Simulation summary

Formula & Symmetry & System & measured & Method & Remark & Result \\
\hline
Y2Mg3Si2 & C2/m & - & - & r2SCAN+rVV10 & - & density of states within about 0.2 eV of the Fermi level 0.487 states/eV per atom \\
GeSbTe3 & R3m & (0001)-plane biaxial strain: +4.5% & - & vdW-DF2 & - & density of states within about 0.2 eV of the Fermi level 0.763 states/eV per atom \\
AlGdH6 & R-3m & - & - & PBEsol & - & energy of formation -0.35 eV per atom \\
ZnSn2PbS4 & P4mm & - & - & SOGGA & - & energy of formation -0.42 eV per atom \\
Sn2BaTe3 & P-3m1 & uniaxial [0001] strain of +2.4%, laterally clamped & - & PBE0 & - & calculated smallest direct gap 1.418 eV \\
beta-CdUO4 & - & uniaxial strain ε = +0.8% along [001] & - & HISS & - & calculated band gap 4.73 eV \\
CuNiCo & P3m1 & - & - & r²SCAN & - & volume 11.0 Å³ per atom \\
Cu3MnTe4 & P-43m & - & - & mBEEF & doubtful: it includes the strain energy of another functional's geometry & energy of formation -0.19 eV per atom \\
AlB4N5 & I-4 & uniaxial strain ε = +3% along [001] & - & GFN1-xTB (tight binding) & - & volume 7.0 Å³ per atom \\
Ga2AgCo4Fe & P4/mmm & - & - & PBEsol & - & calculated band gap 0.00 eV \\
CrB-type MnB & - & +1.6% (010) biaxial strain, out-of-plane dimension fixed & unstrained MnB (Pnma): band gap = 0 eV (a metal, no gap) & vdW-DF2 & - & calculated band gap 0.00 eV \\
NiPd2Si4 & C2/m & uniaxial strain ε = +1.6% along [100] & - & MACE-MPA-0 (machine-learned potential) & - & energy relative to the unstrained cell 0.804 meV/atom; uniaxial stress, positive in tension 1.075 GPa \\